Calculated properties

At the r²SCAN+rVV10 level, Ba3IrIn (P2_1/c) shows a magnetization M of 0.0 μ_B/atom.
At the DD-r²SCANH with spin-orbit coupling level, In6MoO12 (R-3) shows a DD-r2SCANH minimum direct gap minus fundamental gap of 0.05 eV.
At the DFT (r2SCAN) level, a neutral O vacancy in Sc3GaO6 (R-3) (O-rich chemical potentials) shows a defect formation enthalpy ΔH_f of 6.1 eV.
At the hybrid DFT (HSE06) level, Mg4ZnSe5 (R3m) shows a calculated band gap of 3.1 eV.
According to DFT (r2SCAN), MnPd2 (Pnma) has an average formation energy E_f for a vacancy set of 1.52 eV.
At the G0W0 from r²SCAN (with r²SCAN's spin-orbit coupling added) level, Si19Te8 (R3c) shows a calculated min. direct gap (G0W0, incl. SOC) of 1.32 eV and a calculated E_g,dir − E_g (G0W0+SOC) of 0.00 eV.
According to DFT (r2SCAN), Mg6AuIn3 (P2_1/m) has a cell volume per atom of 22 Å³ per atom.
At the r²SCAN, against HSE06's band edges level, K on the Ba site in BaGa(BO3)F2 (P6_3/m) shows an acceptor transition level relative to the valence band maximum of 1.52 eV, an ionization energy of the deepest defect level, measured from the nearer band edge of 1.52 eV, a photon energy ħω_max at the maximum of the defect emission band of 4.18 eV and a classical capture barrier of 2.89 eV.
According to hybrid DFT (HSE06), KYMnWO6 (P2_1) has a calculated band gap of 3.4 eV.
At the hybrid DFT (HSE06) level, InGeSe3 (P-31m) (carriers: holes) shows a smallest eigenvalue of the HSE06 hole effective mass tensor of 0.30 m₀, a largest principal hole effective mass (HSE06) of 1.59 m₀, an assured HSE06 hole DOS effective mass of 1.80 m₀, a HSE06 hole complexity factor of 4.6, an assured hole Fermi surface complexity factor (HSE06) of 4.6 and a smallest HSE06-calculated vertical energy distance from the hole band to the next band near the VB edge of 0.20 eV.
According to DFT (r2SCAN), CaYAl4 (F-43m) has a current spin polarisation (positive for majority spin) of 0.00 %, an ω_p,min over all directions of 4.34 eV, a largest principal value of the plasma frequency tensor of 4.34 eV, a ρλ of 15.6 10⁻¹⁶ Ω m², a minimum ρλ over the transport axes of 15.6 10⁻¹⁶ Ω m² and a ρλ along the worst axis of 15.6 10⁻¹⁶ Ω m².
At the DFT (r2SCAN) level, BaLa2(Te3O8)(TeO3)2 (C2/c) shows a density ρ of 5.77 g/cc, an energy relative to the most stable decomposition products of -7 meV per atom and a cohesion energy of 4.79 eV per atom.
At the DFT (r2SCAN) level, PdCu7 (Fm-3m) shows a cell volume per atom of 12 Å³ per atom.
At the hybrid DFT (HSE06) level, Ag3TaS4 (P-43m) shows a calculated minimum direct band gap of 3.33 eV.
According to DFT (r2SCAN), beta-MnNi (elements: metals) has a lowest energy change on exchanging the positions of two dissimilar atoms of 1.44 eV.
At the QSGW level, Ag2HgSnTeSe3 (Cm) shows a calculated band gap of 0.4 eV.
According to DFT (r2SCAN), the (010) surface of Tb2Ni2Cd (Cmmm) (slab: large) has a ΔE_F* (r2SCAN) of -2.70 eV.
At the GW (G0W0 from r²SCAN) level, Ca3Al2O6 (R-3m) shows a calculated band gap of 5.8 eV.
According to DFT (r2SCAN), Pd6CuZn2 (P4_2/mnm) has a magnetization M of 0.0 μ_B/atom.
According to r²SCAN+rVV10, the (110) surface of YOs2SiC (Cmcm) has an E_vac − E_F of 3.4 eV.
At the G0W0 with spin-orbit coupling level, KAuO (I4/mmm) shows a calculated band gap of 3.2 eV.
According to DFT (r2SCAN), lead vanadate fluorapatite (Pb5V3O12F) has a cell volume per atom of 16 Å³ per atom.
According to r²SCAN+U, interstitial Cl in La9Ni5O19 (Fmm2) (remark: may include the filling of a band) has an interstitial chlorine binding energy of 1.29 eV.
According to DFT (r2SCAN), Ag8Al7MoO16 (P-3m1) has a modulus of rigidity of 55 GPa and an elastic modulus of 149 GPa.